Calculated properties

intermetallic TiPd$_{2}$Cu$_{2}$ [C2/m] was studied in r²SCAN, where its average atomic basin volume of titanium from Bader analysis equals 9.5 Å³, its average atomic basin volume of palladium from Bader analysis equals 16.9 Å³ and its average atomic basin volume of copper from Bader analysis equals 12.5 Å³.